{"compound": "α-cristobalite SiO2(101) surface with 4.9 NH2/nm²", "system": "band of the symmetric N-H stretch of NH2 bonded to Si (2 modes per cell) at the reacting site after the step N-H* + HfCl4 → N-HfCl3* + HCl, 1.6 nm² surface cell", "method": "rev-vdW-DF2", "remark": "one of several forms of this termination; the product may have lower forms", "⟨d⟩ of the stretching bonds [Å]": 1.024}